DFT results

Q: What does PET-OMAD-S (machine-learned potential) give for tetragonal strontium aluminum tin silicide SrAl2SnSi (I4mm, #107) (remark: doubtful: it relaxed to a cell whose proportions differ from the given one's by over 8%)?
A: The shear modulus (VRH average) is 7.61 GPa, the modulus of elasticity (Hill average) is 21.55 GPa, the elastic stiffness constant C11 is 66.14 GPa, the elastic stiffness constant C12 is 48.04 GPa, the elastic stiffness constant C13 is 36.79 GPa and the elastic stiffness constant C33 is 40.36 GPa.